[r2SCAN+rVV10] amorphous Nb78Si22 oxide (remark: a learned potential made the glass): material density = 3.758 g/cm³, modulus of elasticity = 61.7 GPa, average coordination number of the cations = 5.12, mean bond distance = 1.888 Å, energy of formation = -2.85 eV atom⁻¹
[r2SCAN+D3] As₃₉Sb₆Se₃₃Te₂₂ glass (remark: a learned potential made the glass): ΔEf = 0.0192 eV atom⁻¹
[r2SCAN] non-crystalline Fe₅₇Co₃₃B₁₀ (remark: a learned potential made the glass): material density = 7.867 g/cm³, mean coordination = 12.5, mean bond distance = 2.513 Å, energy of formation = 0.0496 eV atom⁻¹
[r2SCAN+rVV10] amorphous C61B30N9 at 3.259 g/cm³ (remark: a learned potential made the glass): modulus of elasticity = 686 GPa, mean coordination = 4.02, mean bond distance = 1.557 Å, energy of formation = 0.371 eV atom⁻¹, pressure (−Tr(σ)/3) = 32 GPa
[r2SCAN with HSE06's shift] 41.8In₂O₃–31.2ZnO–27SiO₂ glass (mol%) (remark: a learned potential made the glass): n at 633 nm = 1.980
[r2SCAN with HSE06's shift] amorphous La59Si36Al5 oxynitride with 21% N (remark: a learned potential made the glass): calculated Tauc gap = 4.26 eV, n at 633 nm = 1.992
[r2SCAN] AlO₀.₉₁₃N₀.₃₉₁ glass (remark: a learned potential made the glass): ε(0) = 8.95
[r2SCAN+rVV10] 71.8HfO₂–28.2Nb₂O₅ glass (mol%) (remark: a learned potential made the glass): material density = 6.867 g/cm³, modulus of elasticity = 101 GPa, average coordination number of the cations = 5.99, mean bond distance = 2.051 Å, energy of formation = -3.30 eV atom⁻¹
[r2SCAN] Ge₂₅Sb₁₄Se₅₅Te₆ glass (remark: a learned potential made the glass): ε(0) = 17.1
[HSE06] Si₀.₄₄Y₀.₂₈Mg₀.₂Ti₀.₀₈O₀.₉N₀.₅₀₆ glass (remark: a learned potential made the glass): calculated gap with tail states = 3.50 eV
[r2SCAN with HSE06's shift] 81HfO₂–19Al₂O₃ glass (mol%) (remark: a learned potential made the glass): calculated Tauc gap = 5.64 eV, n at 633 nm = 1.984
[r2SCAN] Al₀.₄₉Y₀.₂₆Si₀.₂₅O₁.₂₆₄N₀.₂₄₁ glass (remark: a learned potential made the glass): ε(0) = 10.3